DFT results

Q: What does LDA give for orthorhombic Sr2AgAl [Amm2, No. 38]?
A: The calculated VBM–CBM gap is 0.00 eV.

Task: estimate the LDA (VWN) result for LaFeGa5 [P4/mmm] (on the lattice of ScFeGa5).
Answer: density of states within about 0.2 eV of the Fermi energy 0.441 states/eV per atom

Task: estimate the HSE06 result for monoclinic SrCaMgS3 [C2/c, No. 15].
Answer: calculated VBM–CBM gap 3.62 eV

Q: What does PBEsol give for tetragonal Ga3B2As5 [I-4m2, No. 119]?
A: The V/N is 18.7 A^3/atom.

Q: What does HSE06 give for RbNaMgO2 [C2/c] (+1.5% biaxial strain in the (001) plane)?
A: The V/N is 16.3 A^3/atom.

Q: What does MS-PBEl give for orthorhombic PdSe2F [C2221, No. 20]?
A: The E_form is -0.48 eV per atom.

Task: estimate the HSE06 result for hexagonal RuCu3 [P-6m2, No. 187].
Answer: V/N 12.5 A^3/atom

Q: What does PBEsol give for tetragonal AgCu2AuSn2 [I4mm, No. 107]?
A: The min. optical phonon freq. at Γ (imag. as negative) is 47.95 1/cm.

Task: estimate the HSE06 result for trigonal InAl3Sb2P2 [P3m1, No. 156] (under uniaxial strain of +0.5% in the [1-100] direction).
Answer: unit-cell parameter a 4.193 angstrom, unit-cell parameter c 13.75 angstrom, crystallographic density Dx 3.989 g/cm³, average nearest-neighbor distance 2.476 angstrom, shortest bond length from Al to its first coordination sphere 2.372 angstrom and largest Al–ligand distance in the first coordination shell 2.666 angstrom

Q: What does rVV10 give for Cd2MnI5Cl [Cm]?
A: The largest single-site spin moment (m_max) is 4.387 Bohr magnetons.

Task: estimate the r²SCAN result for trigonal Ca3Be2Cu2As4 [P-3m1, No. 164].
Answer: min. optical phonon freq. at Γ (imag. as negative) 57.30 1/cm

Task: estimate the r²SCAN result for tetragonal Pd5Ge2Si3 [P4/mmm, No. 123] (cell parameters taken from Ru5Ge2Si3).
Answer: phonon-limited in-plane resistivity ρab at 300 K 11.38 micro-ohm cm, c-axis ρe-ph at 300 K 17.76 micro-ohm cm, EPC constant λ 0.481 and conduction-electron mean free path at 300 K 8.181 nm

Q: What does r²SCAN give for tetragonal HfNi2P2 [I4/mmm, No. 139] (remark: without LO-TO splitting)?
A: The top zone-centre optical mode is 484 1/cm.

Q: What does HSEsol give for rhombohedral Pb2Si3C4Ge [R3m, No. 160] (under 6 GPa pressure)?
A: The calculated VBM–CBM gap is 0.00 eV.

Q: What does PBEsol give for hexagonal MoB2 [P63/mmc, No. 194]?
A: The density of states within about 0.4 eV of the Fermi energy is 0.267 states/eV per atom, the VRH shear modulus G is 233.2 GPa, the Young's modulus E in the Hill approximation is 561.5 GPa, the C11 is 594.4 GPa, the C12 is 138.4 GPa and the C13 is 171.6 GPa.
In the lab, MoB2 (phase not stated) shows a Young's modulus of 569 GPa.

Q: What does SevenNet-l3i5 (machine-learned potential) give for tetragonal Mo2Si [I4/mcm, No. 140] (remark: without LO-TO splitting)?
A: The top zone-centre optical mode is 427 1/cm.

Task: estimate the HSE06 result for rhombohedral Li2TaNbSe6 [R3, No. 146].
Answer: E_form -0.87 eV per atom

Q: What does HSE06 give for monoclinic CaGe2O5 (+2% biaxial (001) strain at constant perpendicular cell length)?
A: The calculated VBM–CBM gap is 4.27 eV.

Task: estimate the SCAN result for quaternary Heusler MnCoNiSn [F-43m].
Answer: calculated VBM–CBM gap 0.00 eV

Q: What does GFN1-xTB (tight binding) give for monoclinic TiZr2S2Se4 [C2/m, No. 12] (biaxially strained by +1.5% in the (010) plane) (remark: doubtful: it relaxed to a cell whose proportions differ from the given one's by over 8%)?
A: The V/N is 21.6 A^3/atom.

Task: estimate the PET-MAD-S 1.6+D3(BJ) (machine-learned potential) result for K3Cu2AgC6 [C2/m].
Answer: E_form 0.26 eV per atom

Task: estimate the HSEsol result for BaWO3 [Pm-3m].
Answer: calculated VBM–CBM gap 0.00 eV

Q: What does SevenNet-l3i5+D3(BJ) (machine-learned potential) give for tetragonal PbTa2O6 [P4/mmm, No. 123]?
A: The V/N is 14.1 A^3/atom.

Q: What does revTPSS give for tetragonal NbRh2Zn [I4/mmm, No. 139]?
A: The V/N is 14.4 A^3/atom.

Q: What does PET-OMAD-S (machine-learned potential) give for cubic NaKS [F-43m, No. 216]?
A: The VRH shear modulus G is 8.33 GPa, the Young's modulus E in the Hill approximation is 22.33 GPa, the C11 is 42.41 GPa, the C12 is 13.70 GPa, the C44 is 5.70 GPa and the Voigt-Reuss-Hill Poisson ratio ν_VRH is 0.340.

Task: estimate the SevenNet-0 (machine-learned potential) result for tetragonal MgCdZn2Se4 [P-42m, No. 111].
Answer: min. optical phonon freq. at Γ (imag. as negative) 56.93 1/cm

Task: estimate the DD-PBE0 result for orthorhombic KRbZnSnTe4 [I222, No. 23].
Answer: calculated VBM–CBM gap 1.55 eV

Q: What does PBEsol give for cubic Hf2NbPt [Fm-3m, No. 225]?
A: The C44 is 66.80 GPa, the polarization-averaged intraband plasma energy is 4.571 eV, the (ρλ)_avg over directions is 9.793 10⁻¹⁶ Ω m², the Voigt-Reuss-Hill Poisson ratio ν_VRH is 0.322, the longitudinal sound velocity vl (polycrystalline) is 4.209 km/s and the speed of sound (shear waves, polycrystal) is 2.156 km/s.

Q: What does LDA give for rhombohedral In2BiSe [R-3m, No. 166]?
A: The elastic Debye temperature θD is 176.8 K.

Q: What does MACE-MPA-0 (machine-learned potential) give for trigonal La3As2S [P-3m1, No. 164]?
A: The min. optical phonon freq. at Γ (imag. as negative) is 74.87 1/cm.

Q: What does HSE06 give for orthorhombic Hf2SnGeO8 [Cmmm, No. 65]?
A: The calculated VBM–CBM gap is 3.75 eV.

Task: estimate the r²SCAN result for hexagonal Mn3Si [P63/mmc, No. 194] (remark: not the ground state).
Answer: density of states within about 0.2 eV of the Fermi energy 0.429 states/eV per atom, degree of spin polarisation around EF -2.97 % and largest single-site spin moment (m_max) 3.300 Bohr magnetons
Experimentally, Mn3Si (D0_3, Fm-3m) has an ordered moment of 1.72 μB (for Mn, 4.2 K, C site).